Calculated properties

harmonic transition-state theory on optB88-vdW//rev-vdW-DF2 gives the reaction C2H5* + O* → CH3CH* + OH* on the Ir(111) surface (remark: the same calculation in rev-vdW-DF2 missed its lab check on barriers) a log10 of the forward rate constant in site⁻¹ s⁻¹ at 200 °C and unit coverages of 1.1, a log10 of the forward rate constant in site⁻¹ s⁻¹ at 300 °C and unit coverages of 3.2, a log10 of the forward rate constant in site⁻¹ s⁻¹ at 400 °C and unit coverages of 4.6 and a log10 of the reverse rate coefficient in s⁻¹ per surface site at 300 °C, for unit coverages of the reacting species of 4.7.
harmonic transition-state theory on rev-vdW-DF2 gives the reaction Rh(acac)3* + H* → Rh(acac)2* + Hacac* on Rh(111) (Hacac: acetylacetone (enol), acac: acetylacetonate) (remark: this method missed its lab check on barriers; only an estimate, as no saddle converged) a log10 of the forward rate constant in site⁻¹ s⁻¹ at 200 °C and unit coverages of -2.5, a log10 of the forward rate constant in site⁻¹ s⁻¹ at 300 °C and unit coverages of 0.4, a log10 of the forward rate constant in site⁻¹ s⁻¹ at 400 °C and unit coverages of 2.5 and a log10 of the reverse rate coefficient in s⁻¹ per surface site at 300 °C, for unit coverages of the reacting species of -8.4.
harmonic transition-state theory on RPBE//rev-vdW-DF2 predicts that the reaction Si(CH3)(N(C(CH3)(NCH(CH3)2))(CH(CH3)2))* → iPr-amd* + SiCH3* on Cu(111) (iPr-amd: N,N'-diisopropylacetamidinate) has a log10 k_fwd (s⁻¹) at 200 °C of 4.5, a log10 k_fwd (s⁻¹) at 300 °C of 5.8, a log10 k_fwd (s⁻¹) at 400 °C of 6.7 and a log10 of the reverse rate coefficient in s⁻¹ per surface site at 300 °C, for unit coverages of the reacting species of 6.2.
harmonic transition-state theory on RPBE//rev-vdW-DF2 gives the reaction CH2CH* + O* → C2H2* + OH* on Mo(110) (remark: a lower path, on which other bonds change too, may exist) a log10 of the forward rate constant in site⁻¹ s⁻¹ at 200 °C and unit coverages of -0.1, a log10 of the forward rate constant in site⁻¹ s⁻¹ at 300 °C and unit coverages of 2.2, a log10 of the forward rate constant in site⁻¹ s⁻¹ at 400 °C and unit coverages of 3.9 and a log10 of the reverse rate coefficient in s⁻¹ per surface site at 300 °C, for unit coverages of the reacting species of 2.7.
harmonic transition-state theory on optB88-vdW//rev-vdW-DF2 gives the reaction Ru(dmbd)(CO)3* + O* → Ru(CO)3* + CH3C(CH2)C(CH2)(CH3)O* on Ru(0001) precovered with 5.0 O per nm² (1.59 nm² cell, dmbd: 2,3-dimethylbutadiene) (remark: the same calculation in rev-vdW-DF2 missed its lab check on clean surfaces' barriers; only an estimate, as no saddle converged; may be too fast, as any rise to the separated fragments isn't counted) a log10 of the forward rate constant in site⁻¹ s⁻¹ at 200 °C and unit coverages of -17.9, a log10 of the forward rate constant in site⁻¹ s⁻¹ at 300 °C and unit coverages of -12.0 and a log10 of the forward rate constant in site⁻¹ s⁻¹ at 400 °C and unit coverages of -7.8.
harmonic transition-state theory on r2SCAN+rVV10//rev-vdW-DF2 predicts that the reaction Ru(CO)3* → Ru(CO)2* + CO* on Ru/Si-terminated CsCl-type RuSi(110) (remark: the same calculation in rev-vdW-DF2 missed its lab check on barriers) has a log10 k_fwd (s⁻¹) at 200 °C of 5.7, a log10 k_fwd (s⁻¹) at 300 °C of 6.9, a log10 k_fwd (s⁻¹) at 400 °C of 7.8 and a log10 of the reverse rate coefficient in s⁻¹ per surface site at 300 °C, for unit coverages of the reacting species of 4.5.
harmonic transition-state theory on optB88-vdW//rev-vdW-DF2 gives the reaction Al(CH3CH(CH2)CH3)2* + TiCpCl3* → Al(CH3CH(CH2)CH3)2Cl* + TiCpCl2* on Al-terminated Al3Ti(110) (remark: the same calculation in rev-vdW-DF2 missed its lab check on barriers; the program warned about an electronic state; a lower minimum lies just before the saddle) a log10 of the forward rate constant in site⁻¹ s⁻¹ at 200 °C and unit coverages of 12.1, a log10 of the forward rate constant in site⁻¹ s⁻¹ at 300 °C and unit coverages of 11.9 and a log10 of the forward rate constant in site⁻¹ s⁻¹ at 400 °C and unit coverages of 11.8.
harmonic transition-state theory on rev-vdW-DF2 gives the reaction cyclo[CH(SiCl)CHCHCHCH]* → cyclo[CH(Si)CHCHCHCH]* + Cl* on Si-terminated C49-TiSi2(021) (axes a < c < b) (remark: this method missed its lab check on barriers) a log10 k_fwd (s⁻¹) at 200 °C of 6.1, a log10 k_fwd (s⁻¹) at 300 °C of 7.2, a log10 k_fwd (s⁻¹) at 400 °C of 8.0 and a log10 of the reverse rate coefficient in s⁻¹ per surface site at 300 °C, for unit coverages of the reacting species of 2.5.